r2SCAN+U run on ZnMn2O4 [I41/amd] finished: calculated energy band gap = 1.5 eV; vs observed: band gap 1.7 eV (spinel, p-type)